Q: What does BEEF-vdW give for TaTi2NbAl4 in I4/mmm, No. 139 (remark: doubtful: it includes the strain energy of another functional's geometry)?
A: The ΔH_mix relative to TiNbAl2 (P4/mmm) and TaTiAl2 (P4/mmm) is 0.938 meV per atom.